Calculated properties

Al2 Fe1 Ir2 Pd1 Ti2 (space group P-4m2, tetragonal), -2% isotropic strain within the (001) plane by r2SCAN meta-GGA => lowest zone-centre optic mode frequency (negative when imaginary) 110.6 cm-1